HfO2 (P42/nmc), +1.6% uniaxial strain along [110], other dimensions held / HSE06+BSE / refractive index at 589 nm with excitons 2.299 [measured: unstrained HfO2 (phase not stated): refractive index = 2.08 (at 480 nm)]
RbZn₂I₅ (C2, no. 5) / HSE06+BSE / refractive index at 589 nm with excitons 2.161
CaAl2S4 (I422) / G0W0+BSE / refractive index at 589 nm with excitons 2.335
Nb₂O₅ (P1̄, no. 2), at 16 GPa / G0W0+BSE / refractive index at 589 nm with excitons 2.584 [measured: Nb2O5 (B, C2/c) at ambient pressure: refractive index = 2.64 (at 632.8 nm)]